| formula | case | theory | remark | electron barrier change ΔΦ_n upon polarization switching (away from the electrode minus toward it) [eV] |
|---|---|---|---|---|
| orthorhombic (Pca2_1) Hf₀.₅Zr₀.₅O₂(001) ferroelectric capacitor with Mo(110) electrodes at zero bias | 8 cation planes thick, ordered alloy, bcc Mo strained to fit the film, abrupt single-domain model, polarization counted from cubic fluorite, with Al in place of the metal of the electrode's first plane at its top interface, at the bottom electrode | RPBE on r2SCAN+rVV10 geometries | the same calculation in r2SCAN+rVV10 missed its lab check; an electrode reconstructed; includes any change in the interface's bonding | -0.03 |